formula & symmetry & method & result \\
\hline
calcium cobalt boride (CaCo2B2) & Pnma & DFT-r2SCAN & magnetic moment 0.00 μB/atom \\
barium indium arsenide (BaIn2As2) & P63/mmc & r²SCAN+rVV10 & magnetic moment 0.00 μB/atom \\
NeVOF2 & P4mm & r²SCAN+rVV10 & magnetic moment 0.00 μB/atom \\
nickel iron titanium oxide (NiFe2TiO6) & R3 & DFT-PBE & computed least direct gap 0.63 eV \\